Simulation summary

CdIrCl₆ (cadmium iridium chloride) in C2, #5 by r2SCAN+rVV10 → formation energy -1.0 eV per atom
La3Mg4Ge4 in Immm by r2SCAN → formation energy -0.7 eV per atom
intermetallic Mg₆Rh in Cmcm, #63 by r2SCAN → formation energy -0.2 eV per atom
Ta₅AlB₂ (tantalum aluminum boride) in I4/mcm, #140 by r2SCAN → formation energy -0.5 eV per atom